Simulation summary

| formula | symmetry | method | remark | formation energy referenced to the C2/m phases of Pb₂Ti₄O₉F₂ and Pb₂Ti₄O₉Cl₂ [meV per atom] |
|---|---|---|---|---|
| Ti₄Pb₂O₉ClF | Cm | DFT (PBEsol) | doubtful: the cell and its end members may not have kept one structure | -4.294 |